Calculated properties

optB88-vdW//rev-vdW-DF2 predicts that the reaction Ru(EtCp)2(g) + 4 HCHO(g) → Ru(s) + 7 C2H2(g) + 4 CO(g) + 6 H2(g) (remark: this method missed its lab check, putting depositions too far uphill) has an electronic reaction energy ΔEr of 18.37 eV, a reaction free energy ΔG(T = 200 °C, pi = 1 bar for each gas) of 8.06 eV, a reaction free energy ΔG(T = 300 °C, pi = 1 bar for each gas) of 6.28 eV and a reaction free energy ΔG(T = 400 °C, pi = 1 bar for each gas) of 4.48 eV.

PBEsol predicts that the band of the bend of OH bonded to Ga (mixed with the wag of OH2 bonded to Ga; the higher in wavenumber of 2 such; 7 modes per cell) on OH/H2O-terminated GaN(0001) (3:1 ratio, all surface Ga atoms capped) (1.0 nm² cell) (remark: the slab has an unscreened polarization field) has an intensity-weighted ⟨ν̃_harm⟩ of 990 cm^-1.

transition-state theory on ωB97M-V//r2SCAN+rVV10 gives the reaction O-H* + HfCl4 → O-HfCl3* + HCl at a full inhibitor layer of (dimethylamino)trimethylsilane (bound by SiMe3(NMe2) + H* → SiC3H9* + C2H7N; 2.7 per nm²) on native oxide of tungsten, modeled as amorphous WO3 with 4.1 OH per nm² (1.46 nm² cell, gas at 10 Pa) (remark: not checked against measurements; from a constrained structure, not a true saddle; one patch of a glass that a learned potential made; the true top may be higher; with estimated vibrations) a log10 of the site-normalised net rate (s⁻¹) at 150 °C, parallel reactions not considered of -13.7, a log10 of the site-normalised net rate (s⁻¹) at 250 °C, parallel reactions not considered of -11.2 and a log10 of the site-normalised net rate (s⁻¹) at 350 °C, parallel reactions not considered of -9.6.

r2SCAN+rVV10//rev-vdW-DF2 gives the reaction NiCp2* → Ni(Cp)* + (Cp)* on Ni/Si-terminated NiSi(111) precovered with 1.9 (Cp) per nm² (1.54 nm² cell) (remark: the same calculation in rev-vdW-DF2 missed its lab check on clean surfaces' barriers; DFT didn't follow the whole path; the clean surface's value is doubtful) a ΔETS relative to the clean surface (gas-phase reference for both) of 0.08 eV.

r2SCAN ΔSCF on r2SCAN+rVV10 geometries gives a Ta atom (in Cl4Ta; bonded to 4 Cl, and to 2 O of the surface) of the adsorbed product of the step O-H* + TaCl5 → O-TaCl4* + HCl on α-cristobalite SiO2(101) with 4.9 Q³ silanols/nm² (coverage 0.61 per nm²) (remark: its lab check passed, but had no case like this; its calibration, in a metal, may not carry over; the product may have lower forms; less sure for a transition metal in a compound) a Ta 4f7/2 binding energy (referenced to the vacuum level of the adsorbate-free surface, calibrated to one measured line) of 33.10 eV.

r2SCAN + T-matrix and Boltzmann transport gives Cu_i in zinc-blende indium monoarsenide (charge +1, no free-carrier scattering, 1e20 defects/cm³) (remark: this method missed its lab check on dopants that give free carriers; the defect's scattering is probably a little low; the host's gap nearly or wholly closes in this functional) an average phonon-defect scattering rate at 0.5 THz due to force-constant changes only of 0.028 ns⁻¹, an average phonon-defect scattering rate at 1 THz due to force-constant changes only of 1.7 ns⁻¹, an average phonon-defect scattering rate at 1.5 THz due to force-constant changes only of 34 ns⁻¹ and an average phonon-defect scattering rate at 2 THz due to force-constant changes only of 34 ns⁻¹.

PBEsol gives antipolar orthorhombic (Pbca) Hf0.5Zr0.5O2 with Si on 6.25% of the cation sites (clamped to the polar phase's (111) plane at -3% biaxial strain, in its own lowest orientation, one quasi-random Hf15Zr15Si2O64 cell) (remark: not checked against measurements; the monoclinic phase is strongly distorted) a relative phase energy with the monoclinic film taken as zero of 50.9 meV per formula unit.

RPBE on r2SCAN+rVV10 geometries gives one Zn atom on a free-standing 1H-WSe2 sheet with an isolated W vacancy (remark: the same calculation in r2SCAN+rVV10 missed its lab check) a binding strength at the deepest site, measured from the isolated atom (positive if bound) of 1.73 eV and an energy relative to an adatom on the pristine sheet at its deepest site of -1.85 eV.

LAK on r2SCAN geometries gives an O atom (bonded to 2 In, 1 Ga and 1 Zn; 3.10 Å from the defect) at interstitial H (charge -1; as H on metal; nearest metals Zn at 1.7 Å, In at 1.9 Å, Zn at 2.5 Å, Ga at 3.0 Å and In at 3.1 Å) in amorphous In-Ga-Zn-O (In:Ga:Zn = 3:1:1) (remark: such values missed their lab check; a learned potential made the glass; usually not the lowest form at this charge) an oxygen-17 quadrupolar coupling C_Q of 2.03 MHz.

r2SCAN predicts that an In atom (bonded to 5 O; to 6 O without the defect; 3.88 Å from the defect) at an O vacancy holding one H (charge +1; as H on metal; the missing O was bonded to 1 In, 1 Ga and 1 Zn; nearest metals Ga at 2.0 Å, Zn at 2.0 Å, In at 2.2 Å, In at 3.2 Å and In at 3.3 Å) in amorphous In-Ga-Zn-O (In:Ga:Zn = 4:2:3) (remark: not checked against measurements; a learned potential made the glass; includes a lasting rearrangement of the glass; without the cell's charged background, about 0.2 eV higher per unit of positive charge; with the core hole its sign may differ) has an initial-state In 1s core-level binding energy shift relative to the In average in the defect-free film of -0.19 eV and an In 1s binding energy shift in the initial-state approximation, relative to the same atom without the defect of -0.20 eV.

r2SCAN gives 1/6[11-2](111) slip in ZnSe (zinc monoselenide) in F-43m, cubic (in the glide set, under 3% tensile strain along the plane's normal, counting the work against that constant stress) (remark: not checked against measurements) an unstable stacking-fault energy, relaxed only along the normal of 626 mJ/m², a u_max/u_slip on the γ-line, with relaxation only perpendicular to the slip plane of 0.5, a τ_max (relaxed only along the normal) of 9.08 GPa and a generalized stacking fault energy (GSFE) at the end of the slip path, relaxed only normal to the fault plane of 12.2 mJ/m².

HSE06 (relaxed in HSE06) + transition-state theory with r2SCAN prefactors gives an O vacancy in amorphous Ga-Zn oxide (Ga:Zn = 5:1) (174-atom sample no. 4) (remark: a learned potential made the glass; not checked against measurements) an Ea of defect diffusion in charge state +2, 100–400 °C of 1.43 eV and a log D0 (base 10, D0 in cm²/s) from the Arrhenius relation D = D0 exp(-Ea/kT), q = +2, 100 to 400 °C of -1.5.

r2SCAN gives a Zn atom (bonded to 4 O and 1 H; to 4 O without the defect; 1.74 Å from the defect) at an O vacancy holding two H (charge 0; as two H on metals; the missing O was bonded to 4 In; nearest metals In at 2.3 Å, In at 2.6 Å, In at 2.6 Å, In at 2.8 Å and Zn at 3.0 Å) in amorphous oxide of In and Zn in the atomic ratio 1:2 (remark: not checked against measurements; a learned potential made the glass; with the core hole its sign may differ) an initial-state Zn 1s core-level binding energy shift relative to the Zn average in the defect-free film of 0.34 eV and a Zn 1s binding energy shift in the initial-state approximation, relative to the same atom without the defect of -0.12 eV.

LDA predicts that Pca2₁ HfO2 with 6.25% Al on cation sites, compensated by vacancies on 1.56% of O sites (stress-free, one quasi-random Hf30Al2O63 cell, uniform polarization reversal with oxygen crossing the cation planes, through Pbcm) (remark: not checked against measurements) has a ferroelectric switching energy barrier of 147.7 meV per formula unit, a reaction energy of polarization switching, E_final − E_initial, without dopant rearrangement of 12.6 meV per formula unit and a half the switched polarization along c of 70.7 μC/cm².

HSE06 on r2SCAN geometries gives the recoil ejection of Cl from the surface of Ge(111), with one Cl on each top Ge atom (kick along the outward normal to the Cl atom, which has 1 Cl-Ge bond to the surface and is outermost, 1.25 nm² cell at 0 K) (remark: the same calculation in r2SCAN missed its lab check on differences between elements' cohesive energies) an energy to remove a neutral Cl atom to infinity without relaxation of 3.46 eV.

binary-encounter-Bethe (BEB) theory on Hartree-Fock orbitals with an ωB97M-V threshold gives gaseous GeH3(SiH3) (name: (silyl)germane) (remark: not checked against measurements) a maximum total electron ionization cross section σ_max of 9.10 Å² and an electron energy at the ionization cross section maximum of 58 eV.

r2SCAN+rVV10 predicts that tetragonal ZrO2 (P42/nmc) (clamped to the polar phase's (111) plane at 0% biaxial strain, in its own lowest orientation) has a volume per cation of 33.65 Å3 and an in-plane film stress, averaged over the two in-plane directions (tensile > 0) of 0.3 GPa.

HSE06 on r2SCAN geometries predicts that a Ga atom (neighbours O at 1.84, 1.84 and 1.89 Å; H at 1.97 Å; nearest metal Ga at 2.85 Å; 1.79 Å from the defect) at an O vacancy holding one H (charge 0; as H on metal; the missing O was bonded to 3 Ga; nearest metals Ga at 1.8 Å, Ga at 1.8 Å, Ga at 2.0 Å, Ga at 3.5 Å and Zn at 3.5 Å) in amorphous In-Ga-Zn oxide (In:Ga:Zn = 1:3:2) (remark: not checked against measurements; a learned potential made the glass; it may ionize in a larger cell; this method's Ga and In couplings were 30 to 70% too small in two measured radicals; the isotropic part lacks core polarization; this form is never the stable one in HSE06) has a ⁶⁹Ga isotropic HFC constant of 668 MHz, a smallest-magnitude principal value of the ⁶⁹Ga hyperfine tensor of 634 MHz, an intermediate-magnitude principal value of the ⁶⁹Ga hyperfine tensor of 639 MHz and a largest-magnitude principal value of the ⁶⁹Ga hyperfine tensor of 729 MHz.

HSE06 on r2SCAN+rVV10 geometries gives Ca- and O-deficient CaTiO3 perovskite (1 V_Ca and 1 V_O in 8 formula units) (lowest arrangement found, stress-free, space group P1) (remark: not checked against measurements; functionals give different space groups) a calculated band gap of 4.07 eV.

RPBE//rev-vdW-DF2 predicts that the dissociation of adsorbed SiHF into adsorbed SiH and adsorbed F on the Si-terminated (021) surface of C49-TiSi2 (indexed with a < c < b) (remark: not checked against measurements) has an energy of reaction with all species adsorbed separately of -0.12 eV.

LDA on r2SCAN+rVV10 geometries predicts that an Sc_Al–O_N complex at the 180° domain wall lying in the (10-10) plane of wurtzite AlN (the zigzag inversion boundary IDB*, charge +1, defect at (0.333, 0.667, 0) and (-0.333, 0.333, 0) of the non-polar parent's cell, one defect per 93 Å² of wall, wall moving held flat) (remark: not checked against measurements) has a domain-wall motion barrier without the defect, for the same wall area of 2.976 eV.

harmonic transition-state theory on rev-vdW-DF2 predicts that the dissociation of adsorbed Al(CH3CH(CH2)CH3)2(Cp) into adsorbed Al(CH3CH(CH2)CH3)2 and adsorbed Cp on Al/Rh-terminated RhAl(110) (remark: this method missed its lab check on barriers; no saddle was found on the path) has a log10 k_fwd (s⁻¹) at 200 °C of 12.9, a log10 k_fwd (s⁻¹) at 300 °C of 13.0, a log10 k_fwd (s⁻¹) at 400 °C of 13.0, a log₁₀(k_−1/s⁻¹), reverse step, per site with θ = 1 for each reacting adsorbate, T = 300 °C of 9.2 and a base-10 logarithm of the reactive sticking coefficient at 300 °C of 0.0.

PBEsol ΔSCF on r2SCAN+rVV10 geometries gives a surface O atom (bonded to H and Si, and to Hf of the adsorbate; level with the adsorbate-free surface's top heavy atom; one of 2 alike) beside intact adsorbed HfF4 on (2×1)-reconstructed Si(100) surface with one Si–OH and one Si–H per dimer, all Si–OH on the same side of the row (coverage 0.85 per nm²) (remark: its lab check passed, but had no case like this) an O 1s binding energy (referenced to the vacuum level of the adsorbate-free surface, calibrated to one measured line) of 537.37 eV.

r2SCAN gives the Y_Al-C_Al associate in alpha-aluminium oxide in R-3c, rhombohedral (charge +1, C1 symmetry, atom: the defect's C, with 3 O as neighbours) a maximum eigenvalue of the atom's 3×3 on-site Hessian block (all other atoms frozen) of 69.5 eV/Å², an on-site force constant along the intermediate principal axis (all other atoms fixed) of 67.8 eV/Å² and an on-site IFC (softest axis, other atoms fixed) of 22.6 eV/Å².

r2SCAN+rVV10 gives (Gd,Ti):HfO2, tetragonal P42/nmc, 12.5% Gd plus 6.25% Ti cation-site substitution with compensating vacancies on 3.12% of O sites (stress-free, one quasi-random Hf26Gd4Ti2O62 cell) (remark: the tetragonal cell is distorted, and is tetragonal only on average; nearer to cubic than to tetragonal) a volume per cation of 33.47 Å3.

HSE06 gives Na_i diffusion in zinc-blende gallium monoarsenide in F-43m, cubic (path: the lowest for long-range travel, charge +1) (remark: the same calculation in r2SCAN missed its lab check) a lowest eigenvalue of the saddle-point elastic dipole tensor relative to the orientation-averaged ground state (positive for lattice expansion) of -3.1 eV, a middle eigenvalue of ΔP = P_saddle − ⟨P_ground state⟩, with ⟨ ⟩ the average over orientations (positive for lattice expansion) of 5.3 eV and a maximum eigenvalue of the elastic dipole difference P_saddle − ⟨Pgs⟩, with ⟨ ⟩ the average over orientations (positive = expansive) of 5.3 eV.

transition-state theory on optB88-vdW//r2SCAN+rVV10 gives the reaction [C5H7O2]* + Mo(NMe2)4 → NMe2* + [C5H7O2]Mo(NMe2)3* (Mo(NMe2)4 = tetrakis(dimethylamido)molybdenum) at a full inhibitor layer of acetylacetone (enol) (bound by Hacac → C5H7O2* + ½ H2; 2.7 per nm²), less one molecule per cell, on clean W(110) (1.48 nm² cell, gas at 10 Pa) (remark: not checked against measurements; from a constrained structure, not a true saddle; its electronic state is in doubt; with estimated vibrations) a log10 k_fwd (k_fwd in s⁻¹, adsorbed reactant) at 250 °C of -17.3.

DD-PBE0 on HSE06 geometries predicts that Co_Zn in wurtzite zinc monoxide in P63mc, hexagonal (charge 0, spin 3/2, about C3v symmetry, nucleus: Zn with 4 O at 1.97 to 1.98 Å, 3.21 Å from the atom with the most spin, mean of 3 alike) (remark: the isotropic part lacks core polarization) has a ⁶⁷Zn Fermi contact parameter a of 0.39 MHz and a ⁶⁷Zn anisotropic hyperfine constant b (A∥ = a + 2b) of 0.15 MHz.

r2SCAN+rVV10//rev-vdW-DF2 gives CHOH* → COH* + H* on the Si-terminated CoSi2(111) surface (remark: not checked against measurements) an energy of reaction with all species adsorbed separately of 0.23 eV.

HSE06 on r2SCAN geometries gives an O atom (bonded to 3 In and 1 Zn at 2.00 to 2.49 Å) in underdense amorphous InGaZnO4 of density 5.53 g/cm³ (defect-free, quenched sample 1) (remark: such values missed their lab check; a learned potential made the glass) an oxygen-17 quadrupolar coupling C_Q of -2.65 MHz.

r2SCAN+rVV10 predicts that polar orthorhombic (Pca21) Hf0.5Zr0.5O2 with Sr on 3.12% of the cation sites and compensating vacancies on 1.56% of the O sites (stress-free, one quasi-random Zr16Hf15SrO63 cell, uniform polarization reversal with oxygen crossing the cation planes, through Pbcm) has a cell volume per cation at the saddle point of 33.01 Å3 and a calculated band gap (at the transition state) of 3.90 eV.

r2SCAN gives ZrB2 in P6/mmm (AlB2-type structure, in shear on (10-11) along [-12-10], other stresses relaxed) (remark: not checked against measurements) an engineering shear strain at peak shear stress of 28 %.